{"formula": "Si5Ge3Sn2", "sg": "#160", "case": "substitutional manganese on the silicon site (site 2 of 5), x_Mn = 6.67%", "xc": "PBE", "electronic DOS in a window of about ±0.4 eV centered on the Fermi energy [states/eV per atom]": 0.153, "spin polarization near the Fermi level [%]": 38.62, "total spin magnetic moment of the cell [μB]": 3.469, "largest local magnetic moment (spin contribution) [μB]": 3.343}
{"formula": "TiWAl6", "sg": "Cmmm", "case": "neutral Ti vacancy, 32-atom cell", "xc": "r2SCAN", "electronic DOS in a window of about ±0.4 eV centered on the Fermi energy [states/eV per atom]": 0.293}
{"formula": "tetragonal tungsten silicide", "sg": "#139", "case": "neutral vacancy on the tungsten sublattice, 27-site supercell, μ_W at the W-rich limit", "xc": "SevenNet-0 (machine-learned potential)", "E_f [eV]": 1.79}
{"formula": "Mg2CdZn3O6", "sg": "#156", "case": "neutral vacancy on the oxygen sublattice (site 4 of 6), 36 atoms per supercell", "xc": "PBE", "computed widest DOS gap near the Fermi level E_F [eV]": 0.737, "computed ε(lowest unoccupied) − ε(highest occupied) [eV]": 0.737}